First-principles data

harmonic transition-state theory on r2SCAN+rVV10//rev-vdW-DF2 predicts that MoOCl<sub>4</sub>* dissociation to MoCl<sub>4</sub>* + O* on Si/Mo(110) with 10.7 Si atoms/nm² (supercell area of 1.12 nm²) (remark: the same calculation in rev-vdW-DF2 missed its lab check on clean surfaces' barriers; the surface itself rearranges; an adsorbed state may be short-lived; it may split as it lands; a ligand has nearly left the adsorbed molecule; may be too fast, as any rise to the separated fragments isn't counted) has a log10 of the forward rate constant in s⁻¹ (200 °C) of 8.6, a log10 of the forward rate constant in s⁻¹ (300 °C) of 9.2 and a log10 of the forward rate constant in s⁻¹ (400 °C) of 9.7.

harmonic transition-state theory on r2SCAN+rVV10//rev-vdW-DF2 predicts that the reaction ring-C5* → CCCCC* on Rh(111) (ring-C5: a ring of bare carbon atoms) (remark: the same calculation in rev-vdW-DF2 missed its lab check on barriers; the slab's lower magnetic state isn't used) has a log10 of the forward rate constant in s⁻¹ (200 °C) of 10.5, a log10 of the forward rate constant in s⁻¹ (300 °C) of 11.0, a log10 of the forward rate constant in s⁻¹ (400 °C) of 11.3 and a log10 of the backward rate constant in s⁻¹ (300 °C) of -6.1.

harmonic transition-state theory on RPBE//rev-vdW-DF2 gives *CH<sub>3</sub>CHOH → *CH<sub>3</sub>CHO + *H over W(110) a log10 of the forward rate constant in s⁻¹ (200 °C) of 7.9, a log10 of the forward rate constant in s⁻¹ (300 °C) of 8.8, a log10 of the forward rate constant in s⁻¹ (400 °C) of 9.4 and a log10 of the backward rate constant in s⁻¹ (300 °C, per site at unit coverages) of -2.9.

harmonic transition-state theory on optB88-vdW//rev-vdW-DF2 predicts that the reaction CCCHCC* → CCHCC* + C* on Ru(10-11) (remark: the same calculation in rev-vdW-DF2 missed its lab check on barriers) has a log10 of the forward rate constant in s⁻¹ (200 °C) of 3.0, a log10 of the forward rate constant in s⁻¹ (300 °C) of 4.7, a log10 of the forward rate constant in s⁻¹ (400 °C) of 6.0 and a log10 of the backward rate constant in s⁻¹ (300 °C, per site at unit coverages) of -1.2.

harmonic transition-state theory on RPBE//rev-vdW-DF2 predicts that *CH<sub>3</sub>CO → *CH<sub>3</sub>C + *O over Ir(111) has a log10 of the forward rate constant in s⁻¹ (200 °C) of -4.3, a log10 of the forward rate constant in s⁻¹ (300 °C) of -1.3, a log10 of the forward rate constant in s⁻¹ (400 °C) of 0.7 and a log10 of the backward rate constant in s⁻¹ (300 °C, per site at unit coverages) of -1.2.

harmonic transition-state theory on rev-vdW-DF2 gives the reaction Mo(N(CH3)2)2* + H* → Mo(N(CH3)2)* + HN(CH3)2* on Si-terminated tetragonal MoSi2(112) (remark: this method missed its lab check on barriers) a log10 of the forward rate constant in s⁻¹ (200 °C, per site at unit coverages) of -4.9, a log10 of the forward rate constant in s⁻¹ (300 °C, per site at unit coverages) of -1.7, a log10 of the forward rate constant in s⁻¹ (400 °C, per site at unit coverages) of 0.5 and a log10 of the backward rate constant in s⁻¹ (300 °C, per site at unit coverages) of 4.4.

harmonic transition-state theory on optB88-vdW//rev-vdW-DF2 predicts that the step in which adsorbed NH<sub>3</sub> and adsorbed Br react to give adsorbed NH<sub>2</sub> and adsorbed HBr on N/Ti-terminated TiN(100) (remark: the same calculation in rev-vdW-DF2 missed its lab check on barriers; freeing the products takes more than this barrier; a lower minimum lies just before the saddle; no saddle was found on the path; a reactant or product has no intact minimum) has a log10 of the forward rate constant in s⁻¹ (200 °C, per site at unit coverages) of -6.6, a log10 of the forward rate constant in s⁻¹ (300 °C, per site at unit coverages) of -3.0 and a log10 of the forward rate constant in s⁻¹ (400 °C, per site at unit coverages) of -0.4.

harmonic transition-state theory on RPBE//rev-vdW-DF2 predicts that *AlH<sub>2</sub> → *AlH + *H over Cu(111) has a log10 of the forward rate constant in s⁻¹ (200 °C) of 12.8, a log10 of the forward rate constant in s⁻¹ (300 °C) of 12.8, a log10 of the forward rate constant in s⁻¹ (400 °C) of 12.9 and a log10 of the backward rate constant in s⁻¹ (300 °C, per site at unit coverages) of 11.3.